Calculated properties

compound, space group, case, method, remark, net moment [μB/atom]
orthorhombic Fe4PdNi5 intermetallic, Pmmm, "(110) surface, film thickness 4.1 Å", HSE03, -, 1.73
Fe4Co3 intermetallic, -, "film with its surfaces parallel to the (001) planes, ~10 Å thick ({100} of the parent cubic lattice), outermost Fe replaced by Cr", HSE06, -, 2.52
orthorhombic dicalcium manganate, Pbam, "(010) surface, film thickness 13.9 Å", r2SCAN+rVV10, -, 0.43
orthorhombic Rh3Co7 intermetallic, Amm2, "(110) surface, film thickness 7.8 Å", GAM, -, 1.61
cubic magnesium iron oxide (MgFe3O4), Pm-3m, -, LAK, -, 1.50
K2RuCl4Br2, I4/mmm, "(101) surface, 11.4 Å film", PBEsol, -, 0.22
GdPdAl intermetallic, -, "film with its surfaces parallel to the (10-10) planes, thickness of about 12 Å, with substitution of the outermost Gd by Lu", r2SCAN, -, 1.65
orthorhombic CrMoRu6Al4 intermetallic, Amm2, -, OFR2, -, 0.14
tetragonal CoPtCu intermetallic, I4mm, "(100) surface, film thickness 5.3 Å", HSE06, -, 0.82
monoclinic potassium europium palladium oxide (KEuPdO3), C2/m, -, r2SCAN, -, 1.00
tetragonal CeOBiS2, P4/nmm, -, HSE06, -, 0.15
DyNi2Si2, I4/mmm, -, MVS, -, 1.01
orthorhombic scandium manganese lead silicide (Sc2Mn2PbSi), Imma, -, HISS, -, 1.29
tetragonal VPd intermetallic, P4/nmm, "(100) surface, film thickness 9.2 Å", PBEsol, -, 0.24
FePt2Ni8 intermetallic, -, "film with its surfaces parallel to the (100) planes, film thickness ~12 Å, plane indexed on the ordered lattice", HSE12s, -, 1.11
MnO2, I4/m, -, HISS, not the ground state, 1.00
Fe7Ni3, C2/m, "(100) surface, 12.6 Å film", r2SCAN, -, 2.16
MoPt6Ni5, -, "(001) film, about 11 Å thick ({110} on the underlying tetragonal axes)", r2SCAN, -, 0.33
tetragonal CoPd2 intermetallic, I4/mmm, -, PBEsol, -, 0.89
orthorhombic chromium cobalt phosphide (CrCoP), Pnma, "(010) surface, film thickness 3.5 Å", HSE12, -, 1.67
tetragonal Co2NiAl intermetallic, I-4m2, "(100) surface, film thickness 7.3 Å", PBEsol, -, 0.67
orthorhombic strontium nickel fluoride (SrNiF4), Cmc21, "(010) surface, film thickness 7.2 Å", LDA, not the ground state, 0.33
tetragonal zirconium manganese germanide (ZrMnGe), I4/mmm, -, PBEsol, -, 0.57
rhombohedral FeCuSbAsO6, R3, -, HSEsol, -, 0.30